Simulation summary

4H-SiC (P63mc) with N on 2.78% of the Si sites (1.3×10²¹ cm⁻³), periodic array of neutral dopants, site beside 4 C (quasi-cubic), at the undoped r2SCAN lattice, site symmetry m, no spin-orbit coupling by LAK on r2SCAN geometries (remark: not checked against measurements; another form is close in energy, and other methods may prefer it; the valence band edge is ill-defined) => theoretical mean energy of the majority-spin N p level in the gap (above the valence band edge) 1.05 eV, theoretical bottom of the majority-spin N p level in the gap (above the valence band edge) 0.76 eV, theoretical top of the majority-spin N p level in the gap (above the valence band edge) 1.20 eV, occupancy of the majority-spin N p level in the band gap 100 %, share on N of the majority-spin N p level in the gap 35 %